low-density a-InGaZnO4 (ρ = 4.75 g/cm³), In atom (with a share of the trapped electrons; neighbours O at 2.14, 2.14 and 2.18 Å; nearest metal In at 2.96 Å; 1.87 Å from the defect) at an O vacancy (charge 0; the missing O was bonded to 3 In; nearest metals In at 1.9 Å, In at 2.0 Å, In at 3.0 Å, Zn at 3.3 Å and In at 3.6 Å) by HSE06 ΔSCF on r2SCAN geometries (remark: not checked against measurements; a learned potential made the glass) → core-electron binding energy shift ΔCEBE of In 3d from the In mean in the defect-free film -0.67 eV